| compound | symmetry | case | functional | remark | result |
|---|---|---|---|---|---|
| monoclinic hafnium oxide | P21/c | Co_Hf, charge +1, spin 1, about C1 symmetry, nucleus: O with 1 Co at 1.89 Å and 3 Hf at 2.18 to 2.30 Å, 1.89 Å from the atom with the most spin | hybrid DFT (HSE06) | a lower, rearranged state exists; the ground state is unsure | ¹⁷O A_iso 4.35 MHz; oxygen-17 anisotropic hyperfine constant b, defined by A∥ = a + 2b 6.67 MHz; e²qQ/h for ¹⁷O -6.86 MHz; quadrupolar asymmetry parameter ηQ 0.13; Voronoi atomic spin population ρ -0.081 electrons; spin-up minus spin-down s occupation in the atom's PAW sphere -0.002 electrons |
| quartz (silica) | P3221 | Ag_Si, charge -2, spin 1/2, about C2 symmetry, nucleus: O with 2 Si at 1.59 to 1.64 Å, 4.67 Å from the atom with the most spin, mean of 2 alike | hybrid DFT (HSE06) | - | ¹⁷O A_iso -3.30 MHz; oxygen-17 anisotropic hyperfine constant b, defined by A∥ = a + 2b -0.54 MHz; e²qQ/h for ¹⁷O -5.27 MHz; quadrupolar asymmetry parameter ηQ 0.24; Voronoi atomic spin population ρ 0.003 electrons; integrated p spin density inside the atomic PAW sphere 0.002 electrons |